| Crystal | Symmetry | System | Functional | Remark | Result |
|---|---|---|---|---|---|
| ordered Si$_{0.5}$Ge$_{0.5}$ | #166 | -1% [11$\bar{2}$0] uniaxial strain | PET-OMat-S (machine-learned potential) | - | atomic volume 21.8 Å³ per atom |
| P4 Si3 | #176 | - | vdW-DF-cx | doubtful: it includes the strain energy of another functional's geometry | formation energy per atom 0.13 eV per atom |